Simulation summary

harmonic transition-state theory on rev-vdW-DF2 run on CH₂NH* → CHNH* + H* on Al/Cu-terminated η2-CuAl(001) (axes b < c < a) (remark: this method missed its lab check on barriers) finished: base-10 logarithm of the forward reaction rate constant in s⁻¹ at 200 °C = 7.1, base-10 logarithm of the forward reaction rate constant in s⁻¹ at 300 °C = 8.2, base-10 logarithm of the forward reaction rate constant in s⁻¹ at 400 °C = 9.0, log₁₀(k_−1/s⁻¹), reverse step, per site with θ = 1 for each reacting adsorbate, T = 300 °C = 10.8, reactive sticking coefficient at 300 °C (log10) = 0.0
RPBE run on grain boundary diffusion of Ir along the Σ5 (210)[001] symmetric tilt grain boundary in fcc Rh (remark: the same calculation in r2SCAN missed its lab check) finished: ΔE for moving the solute from its most stable bulk Rh site to the segregation site (negative = downhill) = -0.03 eV
rev-vdW-DF2 run on pristine (111) facet of Ir, ordered monolayer of the carboxylic acid C13H10O2 (R-COOH → RCOO* + ½ H2, R = biphenyl-4-yl), 4.49 × 10¹⁴ molecules/cm², 2 per cell (remark: this kind of calculation missed its lab check; such changes were mostly too negative) finished: Φ_coated − Φ_uncoated = -2.47 eV
LAK on r2SCAN geometries run on a-InGaZnO (In:Ga:Zn = 4:1:1), O atom (bonded to 1 In, 1 Ga and 2 Zn; 2.86 Å from the defect) at an O vacancy holding two H (charge +2; as one H on metal and a hydroxyl; the missing O was bonded to 3 In and 1 Zn; nearest metals In at 2.1 Å, In at 2.3 Å, Zn at 2.3 Å, In at 2.6 Å and Ga at 3.3 Å) (remark: such values missed their lab check; a learned potential made the glass) finished: electric quadrupole coupling constant C_Q of the O-17 nucleus = 3.89 MHz
HSE run on baddeleyite-type hafnium oxide, substitutional magnesium impurity at the hafnium site complexed with a hydrogen interstitial, net spin moment: 1 μB for charge -2, 0 μB for charge -3, metastable defect configuration for charge -2 (remark: one charge is never the lowest (negative U); the pair isn't bound at some charges; one vibration describes it poorly; such barriers missed their lab check, and real ones can be far lower) finished: classical barrier for electron capture at charge state -2 (configuration-coordinate diagram) = 0.32 eV
HSE06 ΔSCF on r2SCAN geometries run on gallium arsenide (GaAs), arsenic-on-gallium antisite complexed with a substitutional beryllium impurity at the gallium site, charge -1, atom: As with 4 As at 2.57 to 2.64 Å, part of the defect (remark: such values missed their lab check; one k-point can split like atoms by about 0.3 eV) finished: As 3d XPS chemical shift relative to the defect-free host = 0.56 eV
HSE run on 3C-silicon carbide, carbon vacancy defect, spin magnetic moments of 0 and 1 μB in charge states +2 and +1, respectively (remark: from an extrapolated curve; such barriers missed their lab check, and real ones can be far lower) finished: classical barrier for electron capture at charge state +2 (configuration-coordinate diagram) = 0.00 eV, Marcus activation energy for electron capture by the defect in charge state +2 = 0.00 eV, Marcus barrier for valence-band hole capture by the +1 charge state = 0.63 eV
HSE run on interstitial O near the interface of amorphous Al2O3 on amorphous InGa3Zn2O8, 5.8 Å into the amorphous InGa3Zn2O8 from interface 1, bonded to 1 O at charge +2, bonded to 1 Ga + 2 In + 1 Zn at charge -2, Fermi level at the VBM of amorphous InGa3Zn2O8, against O2 molecules (remark: one site in one model; not checked against measurements) finished: E_f (q = +2) = -1.17 eV, E_f (q = +1) = -0.23 eV
r2SCAN molecular dynamics run on antimony telluride (Sb₂Te₃), tellurium recoil atom, tetradymite structure, primary knock-on with 6 Sb bonds, 140 atoms at 0 K, r2SCAN+rVV10 cell, initial momentum along [0.66 -1 0.34 -0.02], 48° from the nearest bonded neighbour, 0.9 Å impact parameter on the Te atom 4.2 Å ahead, recoil energy 15.7 eV, single run finished: excess potential energy over the defect-free crystal at t = 7.51 fs = 0.28 eV, excess potential energy over the defect-free crystal at t = 12.18 fs = 0.74 eV, excess potential energy over the defect-free crystal at t = 16.94 fs = 1.44 eV, excess potential energy over the defect-free crystal at t = 24.33 fs = 2.90 eV, excess potential energy over the defect-free crystal at t = 35.02 fs = 5.18 eV, excess potential energy over the defect-free crystal at t = 54.33 fs = 7.67 eV
HSE run on InAl3P4 in P-43m, interstitial Ar, an ordered alloy finished: closest argon–aluminum distance, charge state +2 = 2.47 Å, closest argon–aluminum distance, charge state 0 = 2.55 Å
HSE06 on r2SCAN geometries run on amorphous In-Ga-O with In:Ga = 2:1, In atom (bonded to 7 O; 2.36 Å from the defect) at interstitial H (charge -1; as a hydroxyl; nearest metals In at 2.1 Å, In at 2.4 Å, In at 2.4 Å, In at 2.7 Å and In at 2.8 Å) (remark: such values missed their lab check, which had only other elements; a learned potential made the glass; the structure isn't a minimum in HSE06; it may ionize in a larger cell; metals trap two of the electrons, and in HSE06 such forms are almost never as stable as charge +1; the sign means little, as η is near 1) finished: ¹¹⁵In NMR quadrupolar coupling parameter C_Q = -159 MHz
r2SCAN+rVV10 run on α-cristobalite SiO₂(101) at a hydroxyl coverage of 4.9 nm⁻² (one OH per silanol Si), reaction In-O-H* + Sn(NMe2)4 → In-O-Sn(NMe2)3* + HNMe2 (next cycle's ligand exchange; following O-H* + InMe3 → O-InMe2* + CH4 and then O-InMe2* + H2O → O-InMe(OH)* + CH4 and then O-InMe(OH)* + H2O → O-In(OH)2* + CH4; the grafted In is bonded to one O and one OH of the surface), simulation box cross-sectional area: 1.63 nm2 (remark: the starting surface has a lower form; charges from the smooth valence density) finished: Bader atomic charge on the reacting O centre at the saddle point = -1.28 e, Bader atomic charge on the reacting H centre at the saddle point = 0.57 e, Bader atomic charge on the reacting Sn centre at the saddle point = 2.14 e, Bader atomic charge on the reacting N centre at the saddle point = -1.24 e
r2SCAN on HSE06 geometries run on aluminum nitride (AlN), substitutional germanium impurity at the aluminum site complexed with a hydrogen interstitial, charge +1, spin 1/2, about Cs symmetry, nucleus: Ge with 4 N at 1.87 Å, part of the defect, 2.52 Å from the atom with the most spin (remark: this charge is never the stable one; the isotropic part lacks core polarization) finished: isotropic ⁷³Ge hyperfine constant = -3.55 MHz, anisotropic ⁷³Ge hyperfine coupling constant b (A∥ = a + 2b) = -0.27 MHz
harmonic transition-state theory on optB88-vdW//rev-vdW-DF2 run on CHNH* → CH* + NH* on Al(CH₃)-precovered (5.3 nm⁻²) Al/Ni-terminated NiAl(110), slab area 0.94 × 10⁻¹⁴ cm² per cell (remark: the same calculation in rev-vdW-DF2 missed its lab check on clean surfaces' barriers; an adsorbed state may be short-lived) finished: log₁₀(k_−1/s⁻¹), reverse step, per site with θ = 1 for each reacting adsorbate, T = 300 °C = 1.2
transition-state theory on RPBE//r2SCAN+rVV10 run on otherwise clean Si(001)-2×1, strained by +1.5% in its plane, reaction SiH2Cl* → SiHCl* + H* (decomposition of an adsorbed fragment; the group's H moves to a surface Si atom that is two bonds from its site) at the two atoms of one dimer (Si-SiH2Cl and Si-Cl), 2.44 nm² cell (remark: r2SCAN+rVV10 missed its lab check on barriers; a bare dimer is flat rather than buckled in some state; a spin crossing wasn't calculated; on this stretched face a flat dimer may be lower; the reference surface relaxed to a lower form) finished: log10(k/s⁻¹) at 400 °C = 4.9, log10(k/s⁻¹) at 600 °C = 6.8, log10(k/s⁻¹) at 800 °C = 7.9, log10(k/s⁻¹) at 1000 °C = 8.8
LAK on r2SCAN geometries run on amorphous Ga2O3, Ga atom (bonded to 5 O; 3.41 Å from the defect) at interstitial H (charge -1; as a hydroxyl; nearest metals Ga at 2.4 Å, Ga at 2.5 Å, Ga at 2.6 Å, Ga at 2.6 Å and Ga at 2.9 Å) (remark: such values missed their lab check; a learned potential made the glass; metals trap two of the electrons; includes a lasting rearrangement of the glass; the sign means little, as η is near 1) finished: ⁷¹Ga QCC (C_Q) = -15.7 MHz
rev-vdW-DF2 run on CH₂CNCCH* → CHCN* + CH₂C* on Co/Si-terminated CoSi₂(110) (remark: the barrier may be far too high, as the path may not begin at the reactant's lowest pose) finished: d(N–C) at the transition state for the bond being cleaved = 2.24 Å, rigid-slab imaginary frequency at the first-order saddle point, given as a positive number = 146 cm⁻¹, net adsorbate charge at the transition state from Bader analysis = -2.36 e, ZPE difference between transition state and initial state = -0.10 eV
a mean-field microkinetic model on rev-vdW-DF2 (worse than guessing on published processes) run on thermal ALD of Co on Co(0001) from Co(Me-amd)2, then Al(CH3)3, doses: 10 Pa for 2 s then 100 Pa for 10 s, with 5 s purges, Me-amd: N,N'-dimethylacetamidinate (remark: this model missed its lab check; the model has no sink for the precursor's carbon, so any that stays limits growth; saturation is unsure, as dense layers rebuild the surface; no growth of Co, with solid C favoured; that may be false, as this functional puts deposition too far uphill) finished: net number of Co atoms deposited per unit area per cycle at 100 °C = 0.00 atoms/nm², net number of Co atoms deposited per unit area per cycle at 200 °C = 0.00 atoms/nm², net number of Co atoms deposited per unit area per cycle at 300 °C = 0.00 atoms/nm², net number of Co atoms deposited per unit area per cycle at 400 °C = 0.00 atoms/nm²
RPBE//r2SCAN+rVV10 run on fluorinated α-Al₂O₃ (0001) surface with an F coverage of 15.3 nm⁻², ligand transfer F* + AlCl(CH3)2 → CH3* + AlFCl(CH3), which hands CH3 to a top Al atom (originally bonded to 3 O and 3 F; already with 2 CH3 in place of as many F), periodic surface cell, 1.37 nm² in area (remark: not checked against measurements; a surface atom is also pulled from its site; other bonds change too) finished: overall reaction energy, separated reactants to separated products = 0.32 eV, reaction energy from the separated reactants to the adsorbed products, before desorption = 0.08 eV, product desorption energy = 0.24 eV
r2SCAN+rVV10//rev-vdW-DF2 run on CH₃OH* → CH₃O* + H* on Ru(0001) with 2.9 trimethylenemethane units per nm² preadsorbed, 1.02 nm² cell, tmm: trimethylenemethane (remark: the same calculation in rev-vdW-DF2 missed its lab check on clean surfaces' barriers) finished: activation barrier relative to the adsorbed reactant = 0.72 eV, reverse barrier referenced to the products adsorbed separately = 1.44 eV, transition-state energy relative to the gas-phase reactant = 0.42 eV
DD-r2SCAN run on rutile SnO2 in P42/mnm, Tc on Sn's site, net spin 2 μB at charge +1 and 3 μB at charge 0 (remark: from an extrapolated curve; such barriers missed their lab check, and real ones can be far lower) finished: classical h⁺ capture barrier (CCD curve crossing, q_initial = 0) = 0.30 eV
PBEsol ΔSCF on r2SCAN+rVV10 geometries run on clean GaN(10-10), surface Ga atom (bonded to 3 N, and to C of the adsorbate; 0.1 Å above the adsorbate-free surface's top heavy atom; one of 2 alike) beside reacted AlMe3 (split into CH3Al (on Ga and N) and 2 × CH3 (on Ga)), θ = 1.01 nm⁻² (remark: its lab check passed, but had no case like this; other products may be lower) finished: ΔEB(Ga 2p3/2) relative to the substrate line = 0.03 eV
r2SCAN+rVV10 run on restructured clean β-Si₃N₄(0001) after a surface hydrogen uptake of 12.0 atoms nm⁻², periodic surface cell, 1.50 nm² in area (remark: a rebuilt layer, which a real surface needn't reach) finished: initial mean Bader charge of surface N later bonded to 1 added H = -2.34 e, mean Bader charge of surface N bonded to 1 added H, after modification = -1.99 e, ⟨d(N–Si)⟩ of the intact back bonds before modification for surface N bonded to 1 of the added H atoms = 1.745 Å, avg. N-Si back bond length, modified surface, intact bonds, surface N with 1 added H = 1.716 Å
binary-encounter-Bethe (BEB) theory on Hartree-Fock orbitals with an ωB97M-V threshold run on gaseous SiH2I, name: iodosilyl radical (remark: this method missed its lab check) finished: total electron ionization (EI) cross-section maximum = 9.59 Å²
r2SCAN+rVV10 run on W(110)/wz-Al₀.₆₇Sc₀.₃₃N(0001)/W(110) heterostructure under short-circuit conditions, 8 cation planes thick, ordered alloy with zigzag chains of the rarer cation, bcc W strained to fit the film, abrupt single-domain model, with 1/3 N added for each outermost cation at its top interface, polarized toward the top interface, planes counted from the interface that the polarization points away from (remark: not checked against measurements) finished: local density of states at the Fermi energy in cation plane 7 = 0.0038 per eV per cation, local density of states at the Fermi energy in cation plane 8 = 0.035 per eV per cation
r2SCAN+rVV10 run on 8-formula-unit CaTiO₃ perovskite supercell with 1 Na substituted for Ca and 1 Ta for Ti, stress-free P1 structure, one SQS configuration (remark: not checked against measurements) finished: calculated band gap Eg = 2.88 eV
ωB97M-V/SMD//B3LYP-D4 run on first intermediate in the wet F⁻ etch of SiGe, cleaving the Si-Ge bond of the cluster model Si(OH)F₂-GeH₃ in aqueous solution, 3 further explicit waters, etchant at 1 mol/L, associative path; at this point: adduct finished: Si–Ge(leaving group) Wiberg bond index = 0.86, IAO-derived charge of the silicon center = 1.68 e, intrinsic atomic orbital (IAO) charge of the departing germanium = 0.09 e
HSE06 on r2SCAN geometries run on amorphous In2O3, O atom (bonded to 4 In; 3.74 Å from the defect) at interstitial H (charge -1; as a hydroxyl; nearest metals In at 2.5 Å, In at 2.6 Å, In at 2.7 Å, In at 2.8 Å and In at 2.9 Å) (remark: such values missed their lab check; a learned potential made the glass; it may ionize in a larger cell; metals trap two of the electrons, and in HSE06 such forms are almost never as stable as charge +1; includes a lasting rearrangement of the glass) finished: electric quadrupole coupling constant C_Q of the O-17 nucleus = 2.53 MHz
r2SCAN-D4//ωB97X-D3(BJ) run on the gas-phase protolysis GeCl2F2 + HF → GeClF3 + HCl (remark: the same calculation in ωB97M-V missed its lab check on activation energies) finished: singlet TS enthalpy relative to isolated reactants (T = 298 K) = 72.6 kJ/mol
rev-vdW-DF2 run on clean wz-ZnO(10-10) surface, ordered monolayer of the carboxylic acid C12H25NO2 (R-COOH → RCOO* + H*, R = 11-aminoundecyl, H* on a surface anion), 4.47 × 10¹⁴ molecules/cm², 3 per cell (remark: not checked against measurements) finished: reaction energy per molecule relative to the uncoated surface and gas-phase molecules (negative = favorable) = -2.90 eV, area-normalised energy of reaction between the uncoated substrate and the vapour (negative when exothermic) = -13.0 eV/nm²
rev-vdW-DF2 run on Sb/β-Mo₂N(001) (single adatom, clean surface) (remark: the same calculation in r2SCAN+rVV10 missed its lab check on barriers) finished: lowest-barrier direction's hop activation energy = 1.689 eV
r2SCAN on r2SCAN+rVV10 geometries run on Al₃O₃N glass, reaction Al-O + HBr → Al-Br + H-O of one molecule with one Al-O bond, O bound to 3 Al is displaced from Al with 2 O and 2 N ligands, at a single representative 1.76 Å bond forming Al–O–Al angles of 93° and 137° (remark: not checked against measurements; a learned potential made the glass; other bonds change too; the search is unsure in glasses with a metal) finished: ΔE(free molecule + empty glass → pre-reaction complex) = 4.94 eV